According to DFT-PBE, CsSmCdTe₃ (space group Cmcm, orthorhombic) has a crystallographic density Dx of 5.37 g/cc and a decomposition energy (negative if stable) of -17 meV atom⁻¹. In experiments on CsSmCdTe3 (Cmcm), the density is 5.689 g/cm³ (orthorhombic, X-ray density). At the r2SCAN+U level, Li₃MnFe₃O₈ (space group R3̄m, rhombohedral) shows a crystallographic density Dx of 4.26 g/cc and a decomposition energy (negative if stable) of 47 meV atom⁻¹. According to DFT (r2SCAN), ordered Ba₀.₅Sr₀.₅PtO₃ (space group P3m1, trigonal) has a crystallographic density Dx of 7.79 g/cc, a decomposition energy (negative if stable) of 51 meV atom⁻¹ and a cohesive energy Ec of 4.88 eV atom⁻¹. At the r2SCAN+D4 level, SiHCl₃ (space group Pnma, orthorhombic) shows a crystallographic density Dx of 1.77 g/cc and a decomposition energy (negative if stable) of -6 meV atom⁻¹. According to DFT (r2SCAN), LiAlSi₃O₈ (space group C2, monoclinic) has a crystallographic density Dx of 2.33 g/cc and a cohesive energy Ec of 6.19 eV atom⁻¹. In the lab, LiAlSi3O8 (phase not stated) shows a density of 2.41 g/cm³. According to DFT (r2SCAN), Ta₆Zn₇ (space group R3̄m, rhombohedral) has a crystallographic density Dx of 12.92 g/cc, a decomposition energy (negative if stable) of -11 meV atom⁻¹, a cohesive energy Ec of 4.62 eV atom⁻¹ and a density of states at the Fermi level of 0.33 per eV per atom. According to DFT (r2SCAN), Ti₁₀Sn₇ (space group P3̄1m, trigonal) has a crystallographic density Dx of 6.68 g/cc, a decomposition energy (negative if stable) of 2 meV atom⁻¹, a cohesive energy Ec of 4.49 eV atom⁻¹ and a density of states at the Fermi level of 0.63 per eV per atom. According to r2SCAN+D4, C₂H₅NCl (space group C2/m, monoclinic) has a crystallographic density Dx of 1.37 g/cc.